Calculations on dicarbonyl(methylcyclopentadienyl)(nitrosyl)molybdenum adsorbed on clean (100) surface of TiN (1.16 nm² of surface per supercell) with optB88-vdW//r2SCAN+rVV10 (remark: not checked against measurements) yield an adsorption energy of the intact molecule, negative when bound of -2.58 eV.
Calculations on bis(cyclopentadienyl)dihydridomolybdenum adsorbed on a full inhibitor layer of bis(dimethylamino)dimethylsilane (bound by SiMe2(NMe2)2 → SiC6H17N2* + ½ H2; 2.0 per nm²) on bare Mo(110) slab (1.54 nm² of surface per supercell) with r2SCAN+rVV10 (remark: not checked against measurements) yield an adsorption energy of the intact molecule, negative when bound of -0.72 eV.
With optB88-vdW//r2SCAN+rVV10, we obtain for Mo(C6H6)2 adsorbed on a full inhibitor layer of acetylacetone (enol) (bound by Hacac + OH* → C5H7O2* + H2O; 3.6 per nm²), less one molecule per cell, on a-Al2O3 with an OH site density of 7.2 sites/nm² (1.11 nm² of surface per supercell) (remark: not checked against measurements; a structure isn't fully relaxed; one patch of a glass that a learned potential made; the slab has a lower form) an adsorption energy of the intact molecule, negative when bound of -0.72 eV.
Calculations on bis(ethylcyclopentadienyl)ruthenium adsorbed on a full inhibitor layer of acetylacetone (enol) (bound by Hacac + OH* → C5H7O2* + H2O; 2.0 per nm²) on a-TiO2 with an OH site density of 4.1 sites/nm² (1.46 nm² of surface per supercell) with rev-vdW-DF2//r2SCAN+rVV10 (remark: not checked against measurements; includes a rearrangement of the surface; one patch of a glass that a learned potential made) yield an adsorption energy of the intact molecule, negative when bound of -0.96 eV.
With HSE06-D3(BJ)//r2SCAN+rVV10, we obtain for MoO2Cl2 adsorbed on a full inhibitor layer of aniline (bound by aniline + OH* → C6H6N* + H2O; 3.9 per nm²) on a-Ta2O5 with an OH site density of 4.7 sites/nm² (1.27 nm² of surface per supercell) (remark: not checked against measurements; one patch of a glass that a learned potential made; the slab has a lower form) an adsorption energy of the intact molecule, negative when bound of -0.67 eV.
With ωB97M-V//r2SCAN+rVV10, we obtain for butyltrihydroxysilane adsorbed on amorphous Si3N4 with 4.3 NH2 and 4.3 NH per nm² (1.16 nm² cell) (remark: not checked against measurements; one patch of a glass that a learned potential made; the slab has a lower form) an adsorption energy of the intact molecule, negative when bound of -1.42 eV.
Calculations on bis(cyclopentadienyl)cobalt adsorbed on a full inhibitor layer of bis(dimethylamino)dimethylsilane (bound by SiMe2(NMe2)2 + H* → SiC4H12N* + C2H7N; 2.1 per nm²), less one molecule per cell, on a-SiO2 with an OH site density of 4.1 sites/nm² (1.45 nm² of surface per supercell) with r2SCAN+rVV10 (remark: not checked against measurements; one patch of a glass that a learned potential made; the reference layer relaxed to a lower form; the slab has a lower form) yield an adsorption energy of the intact molecule, negative when bound of -0.67 eV.
With optB88-vdW//r2SCAN+rVV10, we obtain for HfCl4 adsorbed on a full inhibitor layer of diethyl sulfide (bound by Et2S → C4H9S* + ½ H2; 2.7 per nm²), less one molecule per cell, on bare Cu(111) slab (1.48 nm² of surface per supercell) (remark: not checked against measurements) an adsorption energy of the intact molecule, negative when bound of -1.23 eV.
Calculations on tetrakis(dimethylamido)hafnium adsorbed on a full inhibitor layer of methoxytrimethylsilane (bound by SiMe3(OMe) → SiC4H11O* + ½ H2; 2.7 per nm²), less one molecule per cell, on bare W(110) (1.48 nm² cell) with optB88-vdW//r2SCAN+rVV10 (remark: not checked against measurements; its electronic state is in doubt) yield an adsorption energy of the intact molecule, negative when bound of -1.31 eV.
With rev-vdW-DF2//r2SCAN+rVV10, we obtain for H2 adsorbed on OH-terminated a-HfO2 (6.7 groups/nm²) with MoCl5 dissociatively chemisorbed as MoCl4* + Cl* (1.19 nm² of surface per supercell) (remark: not checked against measurements; one patch of a glass that a learned potential made) an adsorption energy of the intact molecule, negative when bound of -0.03 eV.
With optB88-vdW//r2SCAN+rVV10, we obtain for MoO2Cl2 adsorbed on a full inhibitor layer of ethanol (bound by EtOH + OH* → C2H5O* + H2O; 4.5 per nm²), less one molecule per cell, on hydroxylated m-ZrO2(-111) slab carrying 4.5 bridging OH per nm² (1.33 nm² of surface per supercell) (remark: not checked against measurements; includes a rearrangement of the surface) an adsorption energy of the intact molecule, negative when bound of -1.91 eV.
Calculations on methylsilane adsorbed on amorphous Si2N2O slab bearing NH2 (1.7 nm⁻²), OH (3.4 nm⁻²) and NH (3.4 nm⁻²) (1.18 nm² of surface per supercell) with ωB97M-V//r2SCAN+rVV10 (remark: not checked against measurements; one patch of a glass that a learned potential made; the slab has a lower form) yield an adsorption energy of the intact molecule, negative when bound of -0.44 eV.
With HSE06-D3(BJ)//r2SCAN+rVV10, we obtain for H2 adsorbed on Cu2O(100) with 5.6 bridging OH per nm² (a model of copper's native oxide), carrying the product of Ru(tmm)(CO)3 → Ru(tmm)(CO)2* + CO (1.43 nm² of surface per supercell) (remark: not checked against measurements; the precursor's own reaction is doubtful) an adsorption energy of the intact molecule, negative when bound of -0.11 eV.
With optB88-vdW//r2SCAN+rVV10, we obtain for RuO4 adsorbed on a full inhibitor layer of methanesulfonic acid (bound by MeSO3H → CH3SO3* + ½ H2; 5.7 per nm²), less one molecule per cell, on bare Ru(0001) (1.57 nm² cell) (remark: not checked against measurements; its electronic state is in doubt) an adsorption energy of the intact molecule, negative when bound of -2.93 eV.
With r2SCAN+rVV10, we obtain for bis(cyclopentadienyl)dimethylhafnium adsorbed on H-passivated Si(100)-2×1 with each dimer atom bonded to one H (1.18 nm² of surface per supercell) (remark: not checked against measurements) an adsorption energy of the intact molecule, negative when bound of -0.52 eV.